Within r²SCAN+rVV10, an F atom (bonded to Ta; F-Ta 1.84 Å) of intact adsorbed TaF5 on α-cristobalite SiO2(101) with 4.9 single silanols per nm² (coverage 0.61 per nm²) is found to have a height above the topmost non-hydrogen atom of the adsorbate-free surface of 3.8 Å.
Within r²SCAN+rVV10, a Cl atom (in Cl5Si2; bonded to Si; Cl-Si 2.07 Å) of reacted Si2Cl6 (split into Cl5Si2 (on Cu) and Cl (on Cu)) on Cu(111) (clean surface) (at a coverage of 1.14/nm²) (remark: other products may be lower) is found to have a height above the topmost non-hydrogen atom of the adsorbate-free surface of 2.8 Å.
Within r²SCAN+rVV10, a Cl atom (in Cl3W; bonded to W, and to 2 Mo of the surface; Cl-W 2.68 Å, Cl-surface Mo 2.60 to 2.68 Å) of the adsorbed product of the step WCl4* → WCl3* + Cl* (earlier: WCl5 dissociates at its bond to Cl) on Mo(110) (clean surface) (at a coverage of 0.89/nm²) (remark: the product may have lower forms) is found to have a height above the topmost non-hydrogen atom of the adsorbate-free surface of 2.3 Å.
Within r²SCAN+rVV10, an N atom (in C2H6N; bonded to 2 C, and to Si of the surface; N-C 1.48 to 1.49 Å, N-surface Si 1.82 Å) of reacted Sn(NMe2)4 (split into C4H12Cl2N2Sn (with Cl2 from the slab, with no bond to the surface) and 2 × C2H6N (on Si)) on chlorine-passivated Si(100)-2×1 surface with a single Cl on every dimer atom (at a coverage of 0.85/nm²) (remark: other products may be lower) is found to have a height above the topmost non-hydrogen atom of the adsorbate-free surface of -0.1 Å.
Within r²SCAN+rVV10, an O atom (bonded to C, and to Si of the surface; O-C 1.39 Å, O-surface Si 1.75 Å) of intact adsorbed W(CO)6 on clean CoSi2(111) with the surface stacking sequence Si/Co/Si (at a coverage of 0.91/nm²) (remark: partly dissociated, with a bond stretched by over 18%; at best metastable, as a reacted form is lower) is found to have a height above the topmost non-hydrogen atom of the adsorbate-free surface of 1.3 Å.
A Cl atom (bonded to Si; Cl-Si 2.18 Å; one of 2 alike) of intact adsorbed SiCl4 on amorphous Al2O3 bearing 7.2 OH groups per square nanometer (at a coverage of 0.90/nm²) was studied in r²SCAN+rVV10 (remark: one small patch, and a learned potential made the glass; the surface is metastable, as it has a lower form; a bond of the surface opens), where its height above the topmost non-hydrogen atom of the adsorbate-free surface equals 2.6 Å.
An N atom (bonded to 2 C and Ta; N-C 1.45 to 1.47 Å, N-Ta 2.06 Å) of intact adsorbed Ta(NMe2)5 on bare Ir(111) (coverage 0.98 per nm²) was studied in r²SCAN+rVV10 (remark: partly dissociated, with a bond stretched by over 18%), where its height above the topmost non-hydrogen atom of the adsorbate-free surface equals 3.5 Å.
Within r²SCAN+rVV10, an F atom (in C4F5; bonded to C; F-C 1.40 Å) of reacted hexafluorobutadiene (split into C4F5 (on Ni and Si) and F (on Si)) on clean NiSi(010) (Pnma setting, b the shortest axis) (at a coverage of 0.89/nm²) (remark: the thin slab distorts; the surface is metastable, as it has a lower form; other products may be lower) is found to have a height above the topmost non-hydrogen atom of the adsorbate-free surface of 2.8 Å.